Calculated properties

| Crystal | Space group | Case | Method | Remark | Calculated smallest direct gap [eV] | experimental value |
|---|---|---|---|---|---|---|
| Cd2MgSTe2 | Imm2 | - | evGW0@r2SCAN | - | 1.997 | - |
| SnSe2 (tin diselenide) | R-3m | at 4.5 GPa | r2SCAN+rVV10 | doubtful: the gap is so narrow that the bands may be crossed or inverted | 0.415 | SnSe2 (phase not stated): smallest direct gap 1.97 eV (single crystal, 77 K, allowed direct transitions, n-type, optical absorption) |
| AgPb2Br5 | C2/c | at 2 GPa | PBEsol0+SOC | - | 3.043 | - |
| Al3GaNP3 | Amm2 | - | BEEF-vdW | doubtful: the gap is so narrow that the bands may be crossed or inverted | 0.095 | - |
| AsNaTe2 | R-3m | - | r2SCANh | - | 1.717 | - |
| ordered Sr0.5Ca0.5PbTe0.5S1.5 | Pm | - | r2SCAN+rVV10 | - | 1.944 | - |
| As2O2S3Sr2 | C2/m | - | r2SCAN+rVV10 | - | 1.560 | - |
| MgSe4Tl2 | R-3m | - | SOGGA11-X | - | 2.314 | - |